Computed values

When Be_{C} in 4H-silicon carbide (1×10²⁰ cm⁻³ defects of charge -2 on quasi-cubic C sites of the 4H lattice, ignoring scattering by free carriers) is calculated with HSE06 (partly with r2SCAN force constants) + T-matrix and Boltzmann transport (remark: the same calculation in r2SCAN missed its lab check on dopants that give free carriers; the change in the bonds probably reaches beyond the atoms calculated), the mean phonon-defect scattering rate from the mass change alone (2 THz) is 0.00079 ns⁻¹, the mean phonon-defect scattering rate from the mass change alone (3 THz) is 0.0040 ns⁻¹, the mean phonon-defect scattering rate from the mass change alone (4 THz) is 0.013 ns⁻¹, the mean phonon-defect scattering rate from the mass change alone (6 THz) is 0.071 ns⁻¹, the mean phonon-defect scattering rate from the mass change alone (8 THz) is 0.28 ns⁻¹ and the mean phonon-defect scattering rate from the mass change alone (12 THz) is 0.51 ns⁻¹.